Simulation summary

Formula; Case; Functional; Remark; Result
B-O bond-breaking step in the acid hydrolysis of borosilicate glass by aqueous H3O⁺ (cluster model B(OH)2-OSi(OH)3); 4 additional explicit H₂O, etchant at 1 mol L⁻¹, associative reaction path; ωB97M-V/SMD//B3LYP-D4; "this method missed its lab check; probably too high, as the hydronium must stay beside the bond"; "gas-phase electronic part of the Gibbs energy barrier at 25 °C -19.2 kJ/mol; continuum solvation part of the Gibbs energy barrier at 25 °C 13.2 kJ/mol; zero-point part of the Gibbs energy barrier at 25 °C 8.4 kJ/mol; thermal enthalpy part of the Gibbs energy barrier at 25 °C -5.5 kJ/mol; entropic (-TΔS) part of the Gibbs energy barrier at 25 °C 66.5 kJ/mol"
neutral Si–O bond hydrolysis in SiH2(GeH3)–OH (SiGe cluster model) in water; model with 3 extra explicit waters, reacting associatively in pure water; ωB97M-V/SMD//B3LYP-D4; this method missed its lab check; "gas-phase electronic part of the Gibbs energy barrier at 25 °C 52.5 kJ/mol; continuum solvation part of the Gibbs energy barrier at 25 °C -12.9 kJ/mol; zero-point part of the Gibbs energy barrier at 25 °C 9.7 kJ/mol; thermal enthalpy part of the Gibbs energy barrier at 25 °C -3.0 kJ/mol; entropic (-TΔS) part of the Gibbs energy barrier at 25 °C 47.3 kJ/mol"
Si-O bond breaking by H3PO4(aq) plus H3O⁺(aq) in SiO2 modeled as a Si(OH)3-OSiH3 cluster; reactants plus 3 explicit H2O, preformed etchant complex conc. 1 M, associative mechanism; ωB97M-V/SMD//B3LYP-D4; "this method missed its lab check; a lower path may exist"; "gas-phase electronic part of the Gibbs energy barrier at 25 °C 24.6 kJ/mol; continuum solvation part of the Gibbs energy barrier at 25 °C -30.3 kJ/mol; zero-point part of the Gibbs energy barrier at 25 °C 17.1 kJ/mol; thermal enthalpy part of the Gibbs energy barrier at 25 °C -5.1 kJ/mol"
the aqueous cleavage of the Si-O bond of Si(OH)3-OSiH3 (a cluster model of SiO2) by acid hydrolysis with H3O⁺; 6 further explicit waters, etchant at 1 mol/L, associative path; ωB97M-V/SMD//B3LYP-D4; "this method missed its lab check; probably too high, as the hydronium must stay beside the bond"; "gas-phase electronic part of the Gibbs energy barrier at 25 °C -44.3 kJ/mol; continuum solvation part of the Gibbs energy barrier at 25 °C 58.8 kJ/mol; zero-point part of the Gibbs energy barrier at 25 °C 2.3 kJ/mol; thermal enthalpy part of the Gibbs energy barrier at 25 °C -1.7 kJ/mol; entropic (-TΔS) part of the Gibbs energy barrier at 25 °C 57.8 kJ/mol"
neutral Si–N bond hydrolysis in SiF3–NHBH2 (SiBN cluster model) in water; model with 3 extra explicit waters, reacting associatively in pure water; ωB97M-V/SMD//B3LYP-D4; "this method missed its lab check; ωB97M-V's Si-N barriers are far below those from measured etch rates"; "gas-phase electronic part of the Gibbs energy barrier at 25 °C 70.6 kJ/mol; continuum solvation part of the Gibbs energy barrier at 25 °C -60.3 kJ/mol; zero-point part of the Gibbs energy barrier at 25 °C -2.4 kJ/mol; thermal enthalpy part of the Gibbs energy barrier at 25 °C -0.9 kJ/mol; entropic (-TΔS) part of the Gibbs energy barrier at 25 °C 44.9 kJ/mol"
aqueous Si-O scission with H3PO4 as the etching species (Si(OSiH3)F2-OSiH3 cluster for SiO2); 4 additional explicit H₂O, etchant at 1 mol L⁻¹, associative reaction path; ωB97M-V/SMD//B3LYP-D4; this method missed its lab check; "gas-phase electronic part of the Gibbs energy barrier at 25 °C -44.2 kJ/mol; continuum solvation part of the Gibbs energy barrier at 25 °C 30.8 kJ/mol; zero-point part of the Gibbs energy barrier at 25 °C 6.7 kJ/mol; thermal enthalpy part of the Gibbs energy barrier at 25 °C -2.2 kJ/mol; entropic (-TΔS) part of the Gibbs energy barrier at 25 °C 64.4 kJ/mol"
aqueous oxidation of the Si-H bond of Si-H at a corner of a ten-atom cage cut from silicon and capped with H, as on a (111) face (a cluster model of silicon) by ClO⁻; 3 extra explicit H2O, [etchant] = 1 M, multistep oxidation pathway; ωB97M-V/SMD//B3LYP-D4; "this method missed its lab check; only the oxidant's O transfer was searched, and its Cl transfer may be much faster"; "gas-phase electronic part of the Gibbs energy barrier at 25 °C -45.9 kJ/mol; continuum solvation part of the Gibbs energy barrier at 25 °C 79.3 kJ/mol; zero-point part of the Gibbs energy barrier at 25 °C 2.9 kJ/mol; thermal enthalpy part of the Gibbs energy barrier at 25 °C 1.2 kJ/mol; entropic (-TΔS) part of the Gibbs energy barrier at 25 °C 56.5 kJ/mol"
cleavage of the Ti–O bond of the titanium silicate cluster model Ti(OH)3-OSi(OH)3 by HF2⁻ in water; with 3 extra explicit water molecules and 1 M etchant, route where the new group first attaches to the metal; ωB97M-V/SMD//B3LYP-D4; "this method missed its lab check; the metal has fewer neighbors than in many solids, so may react far more easily than its film; the metal may hold too few waters; ωB97M-V's barriers on metals are below measured ones; forms with a further bridge, which can be much lower, were left out"; "gas-phase electronic part of the Gibbs energy barrier at 25 °C 39.2 kJ/mol; continuum solvation part of the Gibbs energy barrier at 25 °C 3.1 kJ/mol; zero-point part of the Gibbs energy barrier at 25 °C -8.1 kJ/mol; thermal enthalpy part of the Gibbs energy barrier at 25 °C -3.0 kJ/mol; entropic (-TΔS) part of the Gibbs energy barrier at 25 °C 3.4 kJ/mol"